Simulation summary

formula  space group  functional  density [g/cm³]  energy above competing phases [meV/atom]  expt.
WO3  Pmn21, orthorhombic  r2SCAN+U  6.36  8  WO3 (P21/c): density 7.13 g/cm³